## A15 trichromium silicide, +1% (001) biaxial strain
DFT (PBEsol) results
N(E) within ~0.2 eV of E_F: 0.704 states/eV per atom
strain energy E_s: 3.433 meV atom⁻¹
mean in-plane stress σ_∥ (positive = tensile): 5.528 GPa

## Al2NiAg2Ru3 (P4/mmm)
PET-OMat-S (machine-learned potential) results
K_0: 150 GPa

## NbZrF6 (Fm-3m)
DFT (LDA) results
remark: doubtful: a missing or small moment may come from starting with too little spin, or none
calculated bandgap energy: 0.00 eV

## HfAg3NaTe4 (P-43m)
SevenNet-l3i5 (machine-learned potential) results
volume: 33.3 Å³/atom